the gas-phase reaction Ge(iBu)Cl3 → GeCl3 + iBu was studied in PBE0-D3(BJ), where its reaction enthalpy for bond cleavage at 298 K equals 310.1 kJ mol⁻¹ and its entropy of reaction at 298 K and 1 bar equals 194 J/(mol K).
Within DLPNO-CCSD(T)/CBS//B3LYP-D4 plus ωB97M-V/SMD solvation, the Si-Si bond-breaking attack of OH⁻(aq) on the Si(SiH3)(OH)F-SiH3 cluster model of silicon (3 further explicit waters, etchant at 1 mol/L, associative path) (remark: this method missed its lab check) is found to have a relative Gibbs energy of the pre-reactive complex (25 °C, separated reactants as zero) of -28.2 kJ mol⁻¹, a relative Gibbs free energy of TS1 (Si-O bond forming and 2 H transfers, 25 °C, separated reactants set to zero) of 24.7 kJ mol⁻¹, a free energy of intermediate 1 (adduct) at 25 °C with respect to the separated reactants of -21.5 kJ mol⁻¹, a G(TS2) − G(separated reactants) for the Si–Si bond-breaking step at 25 °C of -3.3 kJ mol⁻¹, a Gibbs free energy of the second intermediate (bond cleaved, new group on the central atom) relative to the separated reactants at 25 °C of -21.4 kJ mol⁻¹ and a ΔG‡ for H transfer via TS3 measured from the separated reactants at 25 °C of -20.4 kJ mol⁻¹.